- vapor-phase ligand metathesis of HfH2I2 with SiH4 giving HfH3I and SiH3I: collision-limit rate theory on ωB97M-V//ωB97X-D3(BJ) (remark: not checked against measurements; no saddle was found, and the real rate may be far lower; a second search found a slower path, over a saddle) log10 of an upper limit on the rate constant (cm³ molecule⁻¹ s⁻¹) at 100 °C in the high-pressure limit -26.1, log10 of an upper limit on the rate constant (cm³ molecule⁻¹ s⁻¹) at 200 °C in the high-pressure limit -22.3, log10 of an upper limit on the rate constant (cm³ molecule⁻¹ s⁻¹) at 300 °C in the high-pressure limit -19.9, log10 of an upper limit on the rate constant (cm³ molecule⁻¹ s⁻¹) at 400 °C in the high-pressure limit -18.1
- GaN, (Mn_Ga–P_N) defect complex, charge +2, spin 1, about C3v symmetry, nucleus: Ga with 4 N at 1.92 to 2.04 Å, 3.25 Å from the atom with the most spin, mean of 6 alike: DD-PBE0 on HSE06 geometries ⁶⁹Ga nuclear quadrupole coupling eQV_zz/h 28.4 MHz, spin density integrated over the atom's Voronoi cell 0.006 electrons
- monoclinic HfO2 (space group P21/c, No. 14), Mn_Hf center, q = -2, spin state 2S = 5: DFT (r2SCAN) Mn displacement from the ideal lattice site 0.06 Å
- interstitial hydrogen in amorphous indium gallium tin oxide (In:Ga:Sn = 4:1:1), N = 155 atoms, sample 3: DFT (r2SCAN) (remark: a learned potential made the glass; not checked against measurements; the RPA puts such levels lower in energy; the trap may ionise in a larger cell) energy of the conduction band minimum relative to the (+1/-1) transition level, between each charge state's most favourable site -0.75 eV
- bond-breaking step CH3C(C)NCCH2* → CH3CC* + CH2CN* on η2-CuAl(001) (b < c < a) terminated in Al/Cu: harmonic transition-state theory on r²SCAN+rVV10//rev-vdW-DF2 (remark: the same calculation in rev-vdW-DF2 missed its lab check on barriers) 200 °C forward rate constant, log10(k/s⁻¹) -0.6, 300 °C forward rate constant, log10(k/s⁻¹) 2.1, 400 °C forward rate constant, log10(k/s⁻¹) 3.9, log10 of the reverse reaction rate per site in s⁻¹ at unit coverages and 300 °C 0.3
- rhombohedral LaAlO3, (F_O–Mg_Al) defect complex, ground-state structure at each charge state q: hybrid DFT (HSE06) (remark: rough, as the host's stress is far from linear; not checked against measurements) ∂(ε(+1/0) − E_VBM)/∂P -5 meV/GPa, linear pressure coefficient of E_CBM − ε(+1/0) -4 meV/GPa
- cubic Y2O3, (F_O–H_i) defect complex, charge -1, spin 1/2, about C1 symmetry, nucleus: Y with 6 O at 2.25 to 2.38 Å, 3.75 Å from the atom with the most spin: hybrid DFT (HSE06) (remark: hardly checked against measurements for such a metal; the orbital term is left out, and may be large; the isotropic part lacks core polarization) isotropic hyperfine constant a of yttrium-89 -20.7 MHz, anisotropic ⁸⁹Y hyperfine parameter b (A∥ = a + 2b) -2.68 MHz
- gaseous SiH2(OH), name: dihydrido(hydroxo)silicon: G0W0@ωB97X-D3(BJ)//ωB97X-D3(BJ) (remark: not checked against measurements) binding energy of occupied level 7, counted from the highest, with levels of like energy grouped 14.2 eV, binding energy of occupied level 8, counted from the highest, with levels of like energy grouped 15.9 eV, binding energy of occupied level 9, counted from the highest, with levels of like energy grouped 16.4 eV, binding energy of occupied level 10, counted from the highest, with levels of like energy grouped 19.1 eV, binding energy of occupied level 11, counted from the highest, with levels of like energy grouped 19.3 eV, binding energy of occupied level 12, counted from the highest, with levels of like energy grouped 31.7 eV
- Br-terminated Si(100)-(2×1), one Br per dimer atom, etch step (*Si)2SiBr2 → the surface without it + SiBr2(g) (SiBr2 leaving; once the site has reacted with 1 Br2), in-plane supercell area: 1.18 nm2: r²SCAN+rVV10 (remark: this method missed its lab check on desorption; includes the strain of a crowded layer; one ligand starts as a bridge to another atom; other bonds change too) desorption energy of the volatile product 0.41 eV
- WCl5 on amorphous Al2O3 with fluorine at 7.2 per nm², non-dissociative adsorption, θ = 0.90 nm⁻²: r²SCAN+rVV10 (remark: partly dissociated, with a bond stretched by over 18%; one small patch, and a learned potential made the glass; the surface is metastable, as it has a lower form; a bond of the surface opens) shortest bond from adsorbate Cl to surface Al 2.12 Å, shortest bond from adsorbate W to surface O 1.77 Å, largest change in W-Cl bond length on adsorption 0.497 Å
- pristine Pd(111), N atom (in C6H18N3Si; bonded to 2 C and Si) of reacted SiH(NMe2)3 (split into C6H18N3Si (on Pd) and H (on Pd)), θ = 0.95 nm⁻²: r²SCAN ΔSCF on r²SCAN+rVV10 geometries (remark: its lab check passed, but had no case like this; other products may be lower) EB(N 1s) (EF = 0, calibrated to one experimental line) 398.25 eV
- α-quartz SiO2(0001) with a silanol number of 9.7 OH/nm² (all geminal), etch step (*O)2SiF2 + HF(g) + MeOH(g) → (*O)SiF3 + *OH + CH3OH(g) (HF breaking the Si-O back bond, with MeOH as the proton's relay), lateral cell size: 1.44 nm²: HSE06-D3(BJ)//r²SCAN+rVV10 with a CCSD(T) cluster correction (remark: not checked against measurements) coadsorption energy E_coads of both reactant molecules (negative = bound) -1.34 eV, overall reaction energy (isolated reactants to isolated products) 0.09 eV, reaction energy from separated reactants to adsorbed products -0.37 eV